DFT results

With RPBE, we obtain for chlorine diffusion along the Σ11 (113)[11̄0] symmetric tilt grain boundary in face-centered cubic iridium (remark: the same calculation in r2SCAN missed its lab check) a migration barrier of the pair of substitutional Cl and a vacancy on Ir sites (along [1-10]) of 2.25 eV and a migration barrier of the pair of substitutional Cl and a vacancy on Ir sites (along [33-2]) of 3.03 eV.